First-principles data

LDA on r2SCAN+rVV10 geometries gives a short-circuited Mo(110)/Hf0.5Zr0.5O2(001)/Mo(110) capacitor with a polar Pca2_1 film (8-cation-plane film, ordered cation arrangement, bcc Mo electrodes strained in-plane to match the film, sharp interfaces, single domain, P referenced to the cubic fluorite phase and pointing up, O interstitial between cation planes 6 and 7 counted from the bottom, 1 per 79 Å², charge-neutral supercell) (remark: not checked against measurements; includes a change in the film far from the defect) a formation energy of the added O (relative to O2 at 0 K, uncorrected) of -2.24 eV.
spin-polarized r2SCAN+rVV10 on geometries relaxed without spin predicts that (001)-oriented polar orthorhombic Hf0.5Zr0.5O2 (space group Pca2_1) between short-circuited titanium-terminated TiN(111) electrodes (8 cation planes thick, ordered alloy, rock-salt TiN strained to fit the film, abrupt single-domain model, polarization counted from cubic fluorite, polarized from bottom to top, with one added O atom between cation planes 2 and 3 from the bottom, one per 79 Å², neutral cell) (remark: not checked against measurements; the film became distorted at an interface) has a formation energy of the added O (relative to O2 at 0 K, uncorrected) of -3.07 eV.